Simulation summary

crystal & system & theory & remark & most stable defect charge state with the Fermi energy at the amorphous InGa$_3$Zn$_2$O$_8$ valence-band edge [e] & stable charge state at the CBM of amorphous InGa$_3$Zn$_2$O$_8$ [e] \\
\hline
oxygen interstitial close to the amorphous HfO$_2$/amorphous InGa$_3$Zn$_2$O$_8$ interface & at a depth of 3.1 Å in amorphous HfO$_2$ from interface 1, bonded to 1 Hf + 2 O for q = +2 and to 4 Hf for q = -2 & HSE06 hybrid DFT & one site in one model; shallow levels aren't counted; includes a wider rearrangement of the stack; the defect moves or rebonds away from this site; its depth differs with its charge & 2 & -2 \\